DFT results

Cd5HgSbSe5 (R3), dopant pair: middle | PET-OMat-S (machine-learned potential) | pair interaction energy (negative = attractive): -0.157 eV
Ge4Se2Sn3Te5 (Cm) | DFT (r2SCAN) | unit cell dimension a: 7.865 Å | b lattice parameter: 4.243 Å | c: 24.52 Å